Computed values

formula	case	method	remark	initial-state ΔBE(O 1s) vs. the O mean in the defect-free film [eV]	O 1s binding energy shift without final-state effects, relative to the same atom in the absence of the defect [eV]
amorphous oxide with a metal composition of In:Ga:Zn = 2:3:1	O atom (bonded to 1 In, 1 Ga and 2 Zn; 2.75 Å from the defect) at interstitial H (charge -1; as a hydroxyl; nearest metals Zn at 2.3 Å, Zn at 2.4 Å, Ga at 2.5 Å, Ga at 2.6 Å and Zn at 2.7 Å)	r²SCAN	not checked against measurements; a learned potential made the glass; metals trap two of the electrons, and in HSE06 such forms are almost never as stable as charge +1; without the cell's charged background, about 0.2 eV higher per unit of positive charge; with the core hole its sign may differ	0.19	-0.10
amorphous Ga-Zn oxide (Ga:Zn = 5:1)	O atom (bonded to 1 Ga and 2 Zn; 3.92 Å from the defect) at interstitial H (charge +1; as a hydroxyl; nearest metals Ga at 2.3 Å, Zn at 2.3 Å, Ga at 2.6 Å, Ga at 2.7 Å and Ga at 2.8 Å)	r²SCAN	not checked against measurements; a learned potential made the glass; includes a lasting rearrangement of the glass; without the cell's charged background, about 0.2 eV higher per unit of positive charge; with the core hole its sign may differ	-0.39	0.22
amorphous In-Ga oxide (In:Ga = 1:2)	O atom (bonded to 2 In and 1 Ga; 3.89 Å from the defect) at an O vacancy with two H 3.5 and 4.1 Å away (charge 0; as two H on metals; the missing O was bonded to 1 In and 2 Ga; the metals nearest to the vacant site are Ga at 2.0 Å, In at 2.0 Å, Ga at 2.3 Å, In at 3.0 Å and In at 3.5 Å)	r²SCAN	not checked against measurements; a learned potential made the glass; with the core hole its sign may differ	-0.20	0.00
gallium zinc oxide (amorphous, 1 Ga per 2 Zn)	O atom (bonded to 2 Ga and 1 Zn; 3.87 Å from the defect) at an O vacancy (charge +2; the missing O was bonded to 1 Ga and 2 Zn; nearest metals Zn at 1.8 Å, Ga at 1.9 Å, Zn at 2.2 Å, Ga at 3.1 Å and Zn at 3.4 Å)	r²SCAN	not checked against measurements; a learned potential made the glass; includes a lasting rearrangement of the glass; without the cell's charged background, about 0.2 eV higher per unit of positive charge; with the core hole its sign may differ	0.09	0.19